DFT results

At the PBE+D4 level, a (11-20)-oriented surface of BaCd2Sb2 (space group P-3m1) (9.7 Å thick film) (remark: doubtful: it includes the strain energy of another functional's geometry) shows a surface energy of 0.6 J/m². According to r2SCAN meta-GGA, a (110)-oriented surface of MgO (6.0 Å thick film) has a surface energy of 2.4 J/m². Experiment gives MgO (Fm-3m) a surface energy of 1.2 J/m² (single crystal, solid-vapour).